First-principles data

With DFT (PBEsol), we obtain for TiNbO4 (space group No. 65) an electronic DOS in a window of about ±0.2 eV centered on the Fermi energy of 0.567 states/eV per atom.
With DFT (PBEsol), we obtain for the (100) facet of HfNb3Ti2C6 (space group No. 12) (19.9 Å slab) an electronic DOS in a window of about ±0.2 eV centered on the Fermi energy of 0.262 states/eV per atom.
With r2SCAN meta-GGA, we obtain for Mg3ZnIn2 (space group No. 189) an electronic DOS in a window of about ±0.2 eV centered on the Fermi energy of 0.356 states/eV per atom, a modulus of rigidity (Hill average) of 13.03 GPa, an E_Hill of 35.77 GPa, an elastic constant C11 of 62.75 GPa, an elastic constant C12 of 37.65 GPa and an elastic constant C13 of 32.57 GPa.
With r2SCAN meta-GGA, we obtain for the (001) facet of Mo2CoS4 (space group No. 12) (5.4 Å slab) an electronic DOS in a window of about ±0.2 eV centered on the Fermi energy of 0.898 states/eV per atom.
Calculations on the (010) facet of WNbO4 (space group No. 65) (3.5 Å slab) with DFT (PBEsol) yield an electronic DOS in a window of about ±0.2 eV centered on the Fermi energy of 0.642 states/eV per atom.
Calculations on the (0001) facet of delta-Pd2Al3 (space group No. 164) (15.7 Å slab) with r2SCAN meta-GGA yield an electronic DOS in a window of about ±0.2 eV centered on the Fermi energy of 0.215 states/eV per atom.
Calculations on hcp Lu with MS2 yield an electronic DOS in a window of about ±0.2 eV centered on the Fermi energy of 1.704 states/eV per atom and a mean carrier speed at the Fermi energy of 2.947 10⁵ m/s.
Calculations on the (110) facet of TiGeSi (space group No. 22) (8.4 Å slab) with BLYP yield an electronic DOS in a window of about ±0.2 eV centered on the Fermi energy of 0.569 states/eV per atom.
Calculations on the (11-20) facet of hcp Tl (5.2 Å slab) with DFT (PBEsol) (remark: doubtful) yield an electronic DOS in a window of about ±0.2 eV centered on the Fermi energy of 0.717 states/eV per atom.
Calculations on a (010) surface slab of NbMo (film thickness ~9 Å, {110}-oriented with respect to the parent cubic axes, Ta in place of the outermost Mo) with DFT (PBE) yield an electronic DOS in a window of about ±0.2 eV centered on the Fermi energy of 1.033 states/eV per atom.
With DFT (PBE), we obtain for the (001) facet of NaIn (space group No. 227) (5.6 Å slab) an electronic DOS in a window of about ±0.2 eV centered on the Fermi energy of 0.629 states/eV per atom.
With PBEsol+D3(BJ), we obtain for a 2D sheet of Cu2Sb2Se5 (space group No. 164) (1L) an electronic DOS in a window of about ±0.2 eV centered on the Fermi energy of 0.595 states/eV per atom.
Calculations on the (001) facet of rutile-type MoO2 (5.4 Å slab) with r2SCAN meta-GGA yield an electronic DOS in a window of about ±0.2 eV centered on the Fermi energy of 0.228 states/eV per atom.
Calculations on the (0001) facet of C40 VSi2 (space group No. 181) (4.2 Å slab) with r2SCAN meta-GGA yield an electronic DOS in a window of about ±0.2 eV centered on the Fermi energy of 0.725 states/eV per atom.
Calculations on the (010) facet of TiSi (space group No. 65) (4.1 Å slab) with r2SCAN meta-GGA yield an electronic DOS in a window of about ±0.2 eV centered on the Fermi energy of 0.398 states/eV per atom.
Calculations on the (110) facet of CoFe (space group No. 221) (9.9 Å slab) with r2SCAN meta-GGA yield an electronic DOS in a window of about ±0.2 eV centered on the Fermi energy of 0.396 states/eV per atom, a DOS spin polarization near E_F of -38.86 % and a max. atomic spin moment m_s of 3.091 μ_B.